We ran B2GP-PLYP-D3(BJ)//ωB97X-D3(BJ) on the gas-phase dissociation VCl3(NHtBu) → VCl2(NHtBu) + Cl (remark: not checked against measurements; spin-contaminated) and found that its 0 K bond dissociation energy is 2.84 eV.
We ran HSE06 hybrid DFT on the N-decorated V_O near the interface of SiO<sub>2</sub> on Si<sub>0.75</sub>Ge<sub>0.25</sub>(001) strained to match Si (0.3 Å into the Si0.75Ge0.25 from interface 1) (remark: one site in one model) and found that its M<sub>tot</sub> (spin) for charge state -1 is 0.00 μB, its shortest interatomic distance from the N atom to a bonded neighbour, Si, charge state -1 is 1.628 Å and its IAO partial charge on N (charge state -1) is -1.16 e.
When a Cl atom (in Cl3Nb; bonded to Nb, and to Si of the surface; Cl-Nb 2.91 Å, Cl-surface Si 2.13 Å) of reacted NbCl5 (split into Cl3Nb (on Ni and Si), Cl (on Si) and Cl (on Ni and Si)) on clean (010) face of orthorhombic NiSi (Pnma, shortest axis b) (coverage 0.89 per nm²) is calculated with PBEsol ΔSCF on r2SCAN+rVV10 geometries (remark: not checked against measurements; the thin slab distorts; the surface is metastable, as it has a lower form; other products may be lower), the ΔE<sub>B</sub>(Cl 2p3/2) + Φ(adsorbate-free surface), relative to the average over 5 Cl bonded to Nb in gaseous NbCl<sub>5</sub> is -2.47 eV.
When an O atom (neighbours Ga at 1.89 Å (which has 5 O), Zn at 1.96 Å (4 O), Zn at 2.02 Å (4 O)) in amorphous phase of In-Ga-Zn-O with 2:1:3 cation stoichiometry (defect-free, quenched sample 1, 1 eV broadening, energy scale calibrated to ZnO's measured peak) is calculated with LAK with a full core hole on r2SCAN geometries (remark: not checked against measurements; a learned potential made the glass), the O K-edge XAS peak cross-section (1st of 3 peaks) is 1.22 Mb, the σ<sub>peak</sub> (O K-edge, 2nd of 3 peaks) is 0.88 Mb and the σ<sub>abs</sub> at the 3rd of 3 O K-edge peaks is 0.40 Mb.
We ran r2SCAN+rVV10//rev-vdW-DF2 on SiH<sub>2</sub>I<sub>2</sub>* → SiHI<sub>2</sub>* + H* on tetragonal MoSi<sub>2</sub>(112), Si-terminated, 4.0 PF<sub>3</sub> nm⁻² precoverage (1.24 nm² cell) (remark: the same calculation in rev-vdW-DF2 missed its lab check on clean surfaces' barriers; the layer has a lower arrangement that the search missed; the surface itself rearranges; the layer rearranges into a lower form than its reference; the search may have missed a lower arrangement of the layer; the clean surface was searched harder than the layer; only an estimate, as no saddle converged) and found that its transition-state destabilisation relative to the clean surface, both energies referenced to the gas (positive = less stable) is 0.80 eV.
When one impact of a neutral 50 eV Ar atom on OH-terminated Si(111) (incident along the normal, on a line that passes 1.68 Å from O 1.7 Å above the top and 1.72 Å from Si at the top, slab at 0 K, at the moment of the greatest force on the projectile) is calculated with r2SCAN molecular dynamics (remark: the slab is thin for this impact; one trajectory, not a mean), the vertical distance of the projectile below the host's top atom (negative above it) is 2.71 Å.
We ran DD-PBE0 on HSE06 geometries on Ir on Hf's site in monoclinic HfO2 (P21/c) (charge +2, spin 3/2, about C1 symmetry, nucleus: Hf with 7 O at 2.03 to 2.23 Å, 3.21 Å from the atom with the most spin) (remark: the ground state is unsure) and found that its ∫(ρ↑ − ρ↓) dV over the atom's Voronoi cell is 0.000 electrons.
We ran r2SCAN on r2SCAN+rVV10 geometries on a free-standing (-111) film of 6 cation layers cut from monoclinic (P21/c) Hf0.5Zr0.5O2 (Hf and Zr in alternate planes, bare, doped with 2 Lu for Hf and 1 O vacancy per 44 Å² cell, dopants in the second cation layer) (remark: the same calculation in r2SCAN+rVV10 missed its lab check; includes a move of the O vacancy to the surface) and found that its Lu segregation energy relative to the film center, negative when favorable is -0.495 eV per Lu.
When the gas-phase adduct of Sn(CH<sub>3</sub>O)(CH<sub>3</sub>)<sub>3</sub> with CH<sub>3</sub>OH preceding protonolysis to Sn(CH<sub>3</sub>O)<sub>2</sub>(CH<sub>3</sub>)<sub>2</sub> and CH<sub>4</sub> (singlet) is calculated with ωB97M-V//ωB97X-D3(BJ) (remark: not checked against measurements), the H(298 K) − ΣH(free reactants, 298 K) is -33.6 kJ mol⁻¹.
We ran rev-vdW-DF2//r2SCAN+rVV10 on the reaction In(CH3)2* + H* → InCH3* + CH4(g) (elimination from an adsorbed fragment; the group's CH3 leaves with the other site's H) at two bonded surface atoms (Al-H and N-In(CH3)2) on AlN(10-10), otherwise clean (1.23 nm² cell) (remark: not checked against measurements; a higher saddle may lie on the way; other bonds change too; the forward barrier counts from a state in which a bond has already changed; the saddle covers only a later part of the step; the saddle covers only part of the step; the surface rearranged as it relaxed) and found that its activation barrier for the reverse reaction, starting from the adsorbed products is 1.81 eV.
We ran r2SCAN meta-GGA on Si on In's site in CuAu-I ordered InGaAs2 (P-4m2) (In and Ga in alternate (001) planes (the real alloy is mostly random), charge +1, D2d symmetry, local vibrational mode: the highest of 2) and found that its fraction of the mode's kinetic energy localized on the defect's Si atom is 0.83, its KE(As)/KE(mode) for As at 2.42 Å from defect Si (maximum over 4 such atoms) is 0.04, its KE(As)/KE(mode) for As at 2.42 Å from defect Si (2nd highest ratio of 4 such atoms) is 0.04, its fraction of the mode's kinetic energy on an As atom 2.42 Å from the defect's Si (3rd largest fraction among 4 such atoms) is 0.04, its weight in the mode's kinetic energy distribution (KED) of a single As at 2.42 Å from the defect Si, 4th highest of 4 such atoms is 0.04 and its vibration angle of the defect's Si atom with respect to the c-axis is 1 deg.
We ran LAK on r2SCAN geometries on an O atom (bonded to 4 Zn; 3.39 Å from the defect) at interstitial H (charge -1; as H on metal; nearest metals Zn at 1.7 Å, Zn at 1.7 Å, Zn at 2.2 Å, Zn at 2.8 Å and Zn at 3.4 Å) in amorphous Ga-Zn oxide (Ga:Zn = 1:5) (remark: such values missed their lab check; a learned potential made the glass; usually not the lowest form at this charge) and found that its ¹⁷O quadrupole coupling constant (C_Q) is -1.23 MHz.
We ran HSE06 on r2SCAN geometries on O on P's site at the In core of the perfect 60° dislocation in InP (F-43m) (Burgers vector 1/2⟨110⟩, line along ⟨110⟩, glide plane (111), core structure: glide set, with a 5/7 ring and a single period, one defect per 16.7 Å of line) (remark: not checked against measurements) and found that its stable q (core site, E<sub>F</sub> − E<sub>V</sub> = E<sub>g</sub>/2) is 1 e, its ground-state charge of the defect in bulk material away from the dislocation, E<sub>F</sub> at the middle of the band gap is 1 e and its ε(+1/0) − E<sub>VBM</sub> in the bulk is 1.14 eV.
When the gas-phase protolysis SiCl(CH3)(NH2)2 + NH3 → SiCl(NH2)3 + CH4 is calculated with ωB97X-D3(BJ), the bond length r(Si–C) (reactant 1, reacting bond) is 1.86 Å, the Mayer bond order of the reacting Si-C bond in the first reactant is 1.15, the Si Hirshfeld charge (first reactant) is 0.43 e, the length of the reacting H–N bond in the second reactant is 1.01 Å and the Mayer bond order in reactant 2 of the H–N bond involved in the reaction is 1.00.
We ran r2SCAN ΔSCF on r2SCAN+rVV10 geometries on an F atom (in C5HF6O2; bonded to C; one of 6 alike) of reacted hexafluoroacetylacetone (enol) (split into C5HF6O2 (on Ga) and H (on O)) on amorphous InGaZnO<sub>4</sub> surface at a coverage of 6.9 OH per nm² (coverage 0.86 per nm²) (remark: not checked against measurements; one small patch, and a learned potential made the glass; the surface is metastable, as it has a lower form; other products may be lower) and found that its core-level F 1s binding-energy shift relative to F bonded to C in gaseous Hhfac, a mean over 6 such atoms is -1.01 eV, its initial-state part of the F 1s shift (relative to F bonded to C in gaseous Hhfac, a mean over 6 such atoms) is -0.28 eV and its final-state (screening) part of the F 1s shift (relative to F bonded to C in gaseous Hhfac, a mean over 6 such atoms) is -0.73 eV.
We ran HSE06 hybrid DFT on an O vacancy defect near the interface of an amorphous SiO<sub>2</sub> film with a β-Ga<sub>2</sub>O<sub>3</sub>(-201) substrate (2.9 Å into the β-Ga2O3 from interface 1, at a site bonded to 4 Ga) (remark: one site in one model; a metastable level; this method missed its lab check) and found that its ε(+1/0) − E<sub>VBM</sub>(β-Ga<sub>2</sub>O<sub>3</sub>) is 2.52 eV, its transition level below conduction band of β-Ga2O3 (+1/0) is 1.68 eV, its ε(+1/0) − E<sub>VBM</sub>, a-SiO<sub>2</sub> is 3.36 eV and its E<sub>C</sub> − E<sub>t</sub> (+1/0, a-SiO<sub>2</sub>) is 4.11 eV.
We ran RPBE//r2SCAN+rVV10 on 5.6 HF/nm² adsorbed on hydroxylated monoclinic ZrO<sub>2</sub>(001) with an initial bridging-OH coverage of 7.5 nm⁻² (1.07 nm² cell) (remark: a lower structure may exist; a rebuilt layer, which a real surface needn't reach) and found that its modification-induced vacuum level shift, measured against the potential deep inside the slab is -0.12 eV.
When the etch step (*Br)2(*O)2(*OH)Zn → the surface without it + ZnBr2(g) (ZnBr2 leaving; once the site has reacted with 2 HBr) on clean (10-10)-oriented slab of wurtzite ZnO (1.34 nm² cell) is calculated with ωB97M-V//r2SCAN+rVV10 (remark: not checked against measurements; it's only for a move to another site), the E<sub>rxn</sub> to the adsorbed product state is 0.16 eV.
We ran r2SCAN+rVV10 on SiMe3(NMe2) adsorbed on bare tetragonal SrTiO3(001), TiO2-ended (coverage 0.83 per nm², reacted: split into SiC4H12N (on O and Ti) and CH3 (on Ti), 1 Si-C bond opened) (remark: not checked against measurements; the real surface's reconstruction is left out; other products may be lower) and found that its reactive chemisorption energy, gas-phase reference (negative = exothermic) is -1.64 eV.
We ran TASK on a Ge vacancy near the interface of GeO2 on Ge(001) (0.9 Å into the Ge from interface 1, at a site bonded to 2 Ge + 2 O) (remark: one site in one model; includes a wider rearrangement of the stack; the carrier is trapped on other atoms nearby; not converged with the cell's size; the same calculation in HSE06 missed its lab check) and found that its effective electron correlation energy, U_eff, of the defect in charge state -2 is 0.70 eV.
When 4H-SiC (P63mc) with a substitutional Be concentration of 1.3×10²¹/cm³ (2.78% of C lattice sites) (periodic array of neutral dopants, site beside 4 Si (quasi-cubic), at the undoped r2SCAN lattice, site symmetry 3m, no spin-orbit coupling) is calculated with HSE06 on r2SCAN geometries (remark: not checked against measurements; another form is close in energy, and other methods may prefer it), the shift due to doping of the lowest-lying minority-spin state of the split conduction band minimum (CBM) is 0.059 eV, the spectral wt. (lowest CB-edge sublevel, minority spin) is 55 %, the shift of the second-lowest minority-spin CBM-derived level upon doping is 0.302 eV and the spectral weight of the next-to-lowest minority-spin level formed by the splitting of the bottom of the conduction band is 40 %.
We ran r2SCAN meta-GGA on interstitial C at the coincidence interface of Si-terminated CoSi2(111) with bcc Ta(110) (one solute atom per 1.22 nm², matched at 5:8 surface cells, rotated by 24.7°, Ta strained by 0.5% and -1.5%) (remark: this method missed its lab check; an idealized interface, with no sites tried inside the Ta; it's nearly two separate defects in one place; on the faces it's nearly two separate defects; the conductor would break within itself first) and found that its Rice-Wang change in work of separation per solute atom, solute on the CoSi<sub>2</sub> fracture surface (negative if embrittling) is 1.71 eV and its ΔW<sub>sep</sub>/A, solute on the CoSi<sub>2</sub> fracture surface is 0.22 J/m2.
When Ga diffusion along the Σ7 (21-30)[0001] symmetric tilt grain boundary in hcp Ru is calculated with DFT (PBEsol) (remark: the same calculation in r2SCAN missed its lab check), the relative energy of substitutional Ga, referenced to the most stable Ga state there is 0.00 eV, the excess energy of the Ga_Ru–V_Ru defect complex over the most favorable Ga state there is 0.91 eV and the relative energy of the Ga interstitial or interstitialcy, referenced to the most stable Ga state there is 1.44 eV.
We ran ωB97M-V//ωB97X-D3(BJ) on the gas-phase dissociative ionization e⁻ + Ta(NMe2)2 → Ta(NMe2) + NMe2⁺ (rearranged) + 2 e⁻ (remark: not checked against measurements) and found that its thermochemical onset at 0 K is 9.63 eV.